| compound | space group | system | functional | work function [eV] |
|---|---|---|---|---|
| WNiBe | Pnma | (012) surface, no spin | r²SCAN | 4.59 |
| orthorhombic ZrNbSi | Pnma, #62 | (103) surface | r²SCAN | 4.00 |
| tetragonal TiW4Si3 | I4/mcm, #140 | (211) surface | r²SCAN | 4.51 |
| Zr5Os3C | P4/mmm | (110) surface | r²SCAN | 4.19 |
| tetragonal Cr2Mn3H5 | I4/mmm, #139 | (105) surface | r²SCAN | 4.53 |
| VCo4 | I4/m | (231) surface | r²SCAN | 4.38 |
| tetragonal LiFe2Ga4 | P4/mmm, #123 | (201) surface | r²SCAN | 4.09 |
| tetragonal Cs2SrAu2Bi2 | I4_1/amd, #141 | (101) surface | r2SCAN+rVV10 | 2.40 |
| trigonal Sr7Ni2Pd15 | P-3m1, #164 | (0001) surface | r²SCAN | 2.48 |
| orthorhombic FeCo5Ga6 | Immm, #71 | (110) surface | r²SCAN | 4.52 |
| hexagonal Zr2Os3Zn | P6_3/mmc, #194 | (11-20) surface | r²SCAN | 4.28 |
| Co2NbSn | I4/mmm | (100) surface | GGA-PBEsol | 4.41 |
| orthorhombic ZnSn3Sb2 | Pmma, #51 | (013) surface | r2SCAN+rVV10 | 4.72 |
| NiPd2Zn | Fm-3m | (301) surface | r²SCAN | 4.49 |
| rhombohedral Zr2Nb4Mn7 | R-3m, #166 | (10-14) surface, no spin | GGA-PBEsol | 4.37 |
| K3Ba3Fe8Co4As12 | Cmmm | (001) surface | r²SCAN | 1.37 |